{"compound": "Si(100)(2×1) with 0.5 ML OH and 0.5 ML H paired on each dimer, with OH confined to one side of the row", "system": "surface Si atom (bonded to O and 2 Si, and to O of the adsorbate; 1.4 Å below the adsorbate-free surface's top heavy atom) beside reacted hexafluoroacetylacetone (enol) (inserted into a surface Si-Si bond), surface coverage 0.85 nm⁻²", "method": "r2SCAN ΔSCF on r2SCAN+rVV10 geometries", "remark": "its lab check passed, but had no case like this; other products may be lower", "Si 2p3/2 core-level binding energy (CLBE, from the surface's pre-adsorption vacuum level, aligned to one measured peak) [eV]": 105.50, "Si 2p3/2 core-level shift with respect to the substrate line [eV]": 1.93, "ΔBE_initial(Si 2p3/2) vs. substrate peak [eV]": 1.18, "relaxation contribution to the Si 2p3/2 chemical shift with respect to the substrate peak [eV]": 0.75}